DFT results

## model Ru native oxide: disordered RuO2 overlayer on Ru(0001), 3.8 OH per nm², reaction [C4H9S]* + HfCl4 → Cl* + [C4H9S]HfCl3 at a full inhibitor layer of butanethiol (bound by BuSH + OH* → C4H9S* + H2O; 3.8 per nm²), less one molecule per cell,, simulation cell cross-section 1.57 nm²
r2SCAN+rVV10 results
remark: not checked against measurements; from a constrained structure, not a true saddle; its electronic state is in doubt; one patch of a glass that a learned potential made; the reference layer relaxed to a lower form
apparent barrier (transition state vs. separated reactants): -1.01 eV
ETS − EIS, with the adsorbed state as initial state (IS): 0.75 eV

## OH-terminated amorphous SiO2 (4.1 OH nm⁻²), reaction O-H* + HfCl4 → O-HfCl3* + HCl at a full inhibitor layer of octylphosphonic acid (bound by OctPO3H2 + OH* → PC8H18O3* + H2O; 4.1 per nm²), less one molecule per cell,, simulation cell cross-section 1.45 nm²
r2SCAN+rVV10 results
remark: not checked against measurements; one patch of a glass that a learned potential made; the reference layer relaxed to a lower form; the slab has a lower form; the top may be a constrained point on the way into the layer
apparent barrier (transition state vs. separated reactants): -0.34 eV
ΔETS = ETS(with inhibitor) − ETS(without inhibitor), best site on each surface: 0.39 eV

## pristine Mo(110), reaction Mo(CO)6 → Mo(CO)5* + CO* at a full inhibitor layer of hexanethiol (bound by HexSH → C6H13S* + ½ H2; 5.9 per nm²), simulation cell cross-section 1.54 nm²
r2SCAN+rVV10 results
remark: not checked against measurements; a structure isn't fully relaxed; the inhibitors move aside, over an unknown barrier; the top may be a constrained point on the way into the layer
apparent barrier (transition state vs. separated reactants): 4.54 eV
ΔETS = ETS(with inhibitor) − ETS(without inhibitor), best site on each surface: 9.85 eV

## bare TiN(100), reaction Mo(CO)6 → Mo(CO)5* + CO* at a full inhibitor layer of ethanol (bound by EtOH → C2H5O* + ½ H2; 6.7 per nm²), 1.78 nm² cell
rev-vdW-DF2//r2SCAN+rVV10 results
remark: not checked against measurements; from a constrained structure, not a true saddle
apparent barrier (transition state vs. separated reactants): 1.77 eV
ΔETS = ETS(with inhibitor) − ETS(without inhibitor), best site on each surface: 2.34 eV

## pristine Cu(111), reaction [C4H9S]* + Ru(PhEt)(Et-chd) → [C4H9S]Ru(PhEt)* + Et-chd (Ru(PhEt)(Et-chd) = (1-ethyl-1,4-cyclohexadiene)(ethylbenzene)ruthenium) at a full inhibitor layer of butanethiol (bound by BuSH → C4H9S* + ½ H2; 6.1 per nm²), simulation cell cross-section 1.48 nm²
r2SCAN+rVV10 results
remark: not checked against measurements; from a constrained structure, not a true saddle; its electronic state is in doubt
apparent barrier (transition state vs. separated reactants): 7.15 eV
ETS − EIS, with the adsorbed state as initial state (IS): 7.74 eV

## bare W(110), reaction [C2H3O2]* + MoO2(acac)2 → acac* + [C2H3O2]MoO2(acac)* (MoO2(acac)2 = bis(acetylacetonato)dioxomolybdenum) at a full inhibitor layer of acetic acid (bound by AcOH → C2H3O2* + ½ H2; 7.4 per nm²), 1.48 nm² cell
optB88-vdW//r2SCAN+rVV10 results
remark: not checked against measurements; a surface atom is drawn up, over an unknown barrier; from a constrained structure, not a true saddle
apparent barrier (transition state vs. separated reactants): 5.84 eV
ETS − EIS, with the adsorbed state as initial state (IS): 6.85 eV

## amorphous Si3N4 with 4.3 NH2 and 4.3 NH per nm², reaction [C2H4S2]H* + Ru(EtCp)2 → [C2H4S2]Ru(EtCp)* + EtCpH (Ru(EtCp)2 = bis(ethylcyclopentadienyl)ruthenium) at a full inhibitor layer of 1,2-ethanedithiol (bound by ethanedithiol + NH2* → C2H5S2* + NH3; 3.4 per nm²), less one molecule per cell,, 1.16 nm² cell
HSE06-D3(BJ)//r2SCAN+rVV10 results
remark: not checked against measurements; a lower path may exist; its edge-sharing tetrahedra may be unusually reactive; one patch of a glass that a learned potential made; the reference layer relaxed to a lower form; the slab has a lower form
apparent barrier (transition state vs. separated reactants): 0.94 eV
ETS − EIS, with the adsorbed state as initial state (IS): 1.88 eV

## pristine Ru(0001), reaction HfCp2Me2 → C12H15Hf* + H* (by C-H scission; HfCp2Me2 = bis(cyclopentadienyl)dimethylhafnium) at a full inhibitor layer of butanal (bound by butanal → C4H7O* + ½ H2; 3.8 per nm²), less one molecule per cell,, simulation cell cross-section 1.57 nm²
optB88-vdW//r2SCAN+rVV10 results
remark: not checked against measurements; an unconfirmed saddle
apparent barrier (transition state vs. separated reactants): -0.55 eV
ETS − EIS, with the adsorbed state as initial state (IS): 0.52 eV
ΔETS = ETS(with inhibitor) − ETS(without inhibitor), best site on each surface: 0.42 eV

## amorphous Al2O3 with 7.2 OH per nm², reaction [C5H7O2]* + Hf(NMe2)4 → NMe2* + [C5H7O2]Hf(NMe2)3* (Hf(NMe2)4 = tetrakis(dimethylamido)hafnium) at a full inhibitor layer of acetylacetone (enol) (bound by Hacac + OH* → C5H7O2* + H2O; 3.6 per nm²), 1.11 nm² cell
rev-vdW-DF2//r2SCAN+rVV10 results
remark: not checked against measurements; from a constrained structure, not a true saddle; one patch of a glass that a learned potential made; the slab has a lower form; the top may be a constrained point on the way into the layer
apparent barrier (transition state vs. separated reactants): 1.73 eV

## OH-terminated amorphous HfO2 (6.7 OH nm⁻²), reaction O-H* + HfCp(NMe2)3 → O-Hf(C5H5)(NMe2)2* + HNMe2 (HfCp(NMe2)3 = (cyclopentadienyl)tris(dimethylamido)hafnium) at a full inhibitor layer of 1-hexyne (bound by BuCCH + OH* → C6H9* + H2O; 5.0 per nm²), less one molecule per cell,, simulation cell cross-section 1.19 nm²
rev-vdW-DF2//r2SCAN+rVV10 results
remark: not checked against measurements; from a constrained structure, not a true saddle; one patch of a glass that a learned potential made
apparent barrier (transition state vs. separated reactants): 3.06 eV
ETS − EIS, with the adsorbed state as initial state (IS): 3.75 eV
ΔETS = ETS(with inhibitor) − ETS(without inhibitor), best site on each surface: 4.46 eV

## wurtzite CoO(0001) with 5.7 bridging OH per nm² (a model of cobalt's native oxide), reaction O-[C6H11]* + Hf(NMe2)4 → O-Hf(NMe2)3* + [C6H11]NMe2* (Hf(NMe2)4 = tetrakis(dimethylamido)hafnium) at a full inhibitor layer of 3-hexyne (bound by hexyne + H* → C6H11*; 2.8 per nm²), 1.40 nm² cell
optB88-vdW//r2SCAN+rVV10 results
remark: not checked against measurements; from a constrained structure, not a true saddle; other bonds change too; this method nearly closes the oxide's gap
apparent barrier (transition state vs. separated reactants): 3.02 eV
ETS − EIS, with the adsorbed state as initial state (IS): 3.82 eV

## amorphous MoO3, OH coverage 4.1 nm⁻² (native MoOx model), reaction MoCl5 → MoCl4* + Cl* at a full inhibitor layer of bis(dimethylamino)dimethylsilane (bound by SiMe2(NMe2)2 + H* → SiC4H12N* + C2H7N; 2.0 per nm²), simulation cell cross-section 1.46 nm²
optB88-vdW//r2SCAN+rVV10 results
remark: not checked against measurements; an unconfirmed saddle; one patch of a glass that a learned potential made
apparent barrier (transition state vs. separated reactants): -0.94 eV
ΔETS = ETS(with inhibitor) − ETS(without inhibitor), best site on each surface: -0.07 eV